| formula | space group | system | method | remark | result | expt. |
|---|---|---|---|---|---|---|
| AlMoN2 | P-3m1 | - | revPBE | - | lowest optical phonon at the zone centre (negative if imaginary) 217.2 cm⁻¹ | - |
| Mo-Ag compound Mo3Ag | Pm-3n | - | PET-OMAD-S (machine-learned potential) | - | lowest optical phonon at the zone centre (negative if imaginary) 91.86 cm⁻¹ | - |
| 1T-HfSe2 | P-3m1 | - | optB88-vdW | - | lowest optical phonon at the zone centre (negative if imaginary) 95.36 cm⁻¹ | - |
| KYSn2O6 (potassium yttrium tin oxide) | I-42m | - | MACE-MPA-0 (machine-learned potential) | - | lowest optical phonon at the zone centre (negative if imaginary) -171.9 cm⁻¹ | - |
| BaNi2AsBi | I4mm | - | MACE-MPA-0 (machine-learned potential) | - | lowest optical phonon at the zone centre (negative if imaginary) -52.27 cm⁻¹ | - |
| Ir-Ni-Cu compound IrNi2Cu2 | I4/mmm | - | PET-OMat-S (machine-learned potential) | - | lowest optical phonon at the zone centre (negative if imaginary) 83.76 cm⁻¹ | - |
| ReMn2Si | Fm-3m | - | PET-OMat-S (machine-learned potential) | - | lowest optical phonon at the zone centre (negative if imaginary) 185.5 cm⁻¹ | - |
| ordered HgS0.5Se0.5 | P3m1 | ε_[0001] = -1%, uniaxial | PET-OMat-S (machine-learned potential) | - | lowest optical phonon at the zone centre (negative if imaginary) 23.50 cm⁻¹ | - |
| Ir-In compound IrIn | Pm-3m | +3% equibiaxial strain in (001), other strain components zero | PET-OMat-S (machine-learned potential) | - | lowest optical phonon at the zone centre (negative if imaginary) 125.6 cm⁻¹ | - |
| LaLuO3 (lanthanum lutetium oxide) | P3m1 | ε_biax = +0.8% in the (0001) plane | PBEsol | - | lowest optical phonon at the zone centre (negative if imaginary) 99.67 cm⁻¹ | - |
| TiSiO4 | P-3m1 | - | PBEsol | - | lowest optical phonon at the zone centre (negative if imaginary) -160.9 cm⁻¹ | - |
| MnI2 (manganese iodide) | - | two-dimensional structure | PBEsol | not the ground state | lowest optical phonon at the zone centre (negative if imaginary) 61.33 cm⁻¹ | - |
| TaN (tantalum nitride) | P63/mmc | - | PBE | - | lowest optical phonon at the zone centre (negative if imaginary) 114.3 cm⁻¹ | - |
| GaAlNSb | R3m | - | PBE | - | lowest optical phonon at the zone centre (negative if imaginary) 48.81 cm⁻¹ | - |
| Hf3Mo3C4Si2 | P-3m1 | - | SevenNet-l3i5 (machine-learned potential) | - | lowest optical phonon at the zone centre (negative if imaginary) 50.59 cm⁻¹ | - |
| ordered In0.5Ga0.5Te | R3m | - | PBE+D3(BJ) | - | lowest optical phonon at the zone centre (negative if imaginary) 38.69 cm⁻¹ | - |
| WC-type CrC | P-6m2 | -3% biaxial strain in the (0001) plane | MACE-MPA-0 (machine-learned potential) | - | lowest optical phonon at the zone centre (negative if imaginary) 448.9 cm⁻¹ | - |
| FeCo7 | Pmm2 | - | EAM (force field) | - | lowest optical phonon at the zone centre (negative if imaginary) 78.19 cm⁻¹ | - |
| AlBP2 | P-4m2 | - | PBE | - | lowest optical phonon at the zone centre (negative if imaginary) 190.2 cm⁻¹ | - |
| MoP (molybdenum phosphide) | P-6m2 | sheared by +1.12% between the [1-100] and [11-20] axes | CHGNet 0.3.0 (machine-learned potential) | - | lowest optical phonon at the zone centre (negative if imaginary) 253.0 cm⁻¹ | - |
| ordered Mg0.5Zn0.5O | P3m1 | - | LDA | - | lowest optical phonon at the zone centre (negative if imaginary) 134.5 cm⁻¹; mean electronic relative permittivity 3.711 | - |
| Nb-Mo compound NbMo2 | Fmmm | - | PBEsol | - | lowest optical phonon at the zone centre (negative if imaginary) 149.8 cm⁻¹ | - |
| CoNiAs2 (cobalt nickel arsenide) | P-3m1 | ε_[11-20] = -1.6%, uniaxial | PET-MAD-S 1.6 (machine-learned potential) | - | lowest optical phonon at the zone centre (negative if imaginary) 121.1 cm⁻¹ | - |
| SiGe5P8 | Pm | - | PET-OMat-S (machine-learned potential) | - | lowest optical phonon at the zone centre (negative if imaginary) -137.1 cm⁻¹ | - |
| Mo7Ir3 | P3m1 | - | MACE-MPA-0 (machine-learned potential) | - | lowest optical phonon at the zone centre (negative if imaginary) -63.44 cm⁻¹ | - |
| ScBN2 | P3m1 | - | PBEsol | - | lowest optical phonon at the zone centre (negative if imaginary) 162.7 cm⁻¹; mean electronic relative permittivity 7.803 | - |
| ordered GaTe0.5Se0.5 | P-6m2 | - | rVV10 | - | lowest optical phonon at the zone centre (negative if imaginary) 19.84 cm⁻¹ | - |
| tetragonal BaTiO3 | P4mm | ε_[001] = +0.8%, uniaxial | PBE | - | lowest optical phonon at the zone centre (negative if imaginary) -117.2 cm⁻¹; mean electronic relative permittivity 5.770; long-wavelength refractive index (mean over directions) 2.402; birefringence (extraordinary less ordinary index) -0.229 | unstrained BaTiO3 (P4mm): electronic permittivity 5.8 (square of refractive index), refractive index 2.365 (at 546 nm); unstrained BaTiO3 (tetragonal, P4mm): size of the birefringence 0.055 (single crystal, at 589 nm, 298 K, optically negative, nc < na) |
| ZrMoS4 (zirconium molybdenum sulfide) | P-6m2 | ε_biax = -1.6% in the (0001) plane | LDA | - | lowest optical phonon at the zone centre (negative if imaginary) 25.97 cm⁻¹ | - |
| Mn6Pt5Ni | Pmmm | - | PET-OMat-S (machine-learned potential) | - | lowest optical phonon at the zone centre (negative if imaginary) 48.15 cm⁻¹ | - |
| rhombohedral Al4C3 | R-3m | ε_biax = -1.5% in the (0001) plane | PBEsol | - | lowest optical phonon at the zone centre (negative if imaginary) 165.6 cm⁻¹; mean electronic relative permittivity 8.002; long-wavelength refractive index (mean over directions) 2.829 | unstrained Al4C3 (R-3m): refractive index 2.7 (at 589 nm, single value) |
| hcp Au | - | ε_biax = -0.5% in the (11-20) plane | SevenNet-l3i5 (machine-learned potential) | - | lowest optical phonon at the zone centre (negative if imaginary) 30.05 cm⁻¹ | - |